An O atom (of a hydroxyl; neighbours Ga at 1.87 Å (which has 5 O), Ga at 2.14 Å (5 O); H at 0.971 Å; 0.97 Å from the defect) at interstitial H (charge -1; as a hydroxyl; nearest metals Ga at 2.3 Å, Ga at 2.8 Å, Ga at 2.8 Å, Ga at 2.8 Å and Ga at 3.2 Å) in indium gallium oxide (amorphous, 1 In per 5 Ga) was studied in DFT (r2SCAN) (remark: such values missed their lab check; a learned potential made the glass; the structure isn't a minimum in HSE06; metals trap two of the electrons, and in HSE06 such forms are almost never as stable as charge +1; the sign means little, as η is near 1), where its ¹⁷O quadrupolar coupling constant C_Q equals 6.33 MHz and its asymmetry parameter η of the electric field gradient tensor equals 0.92.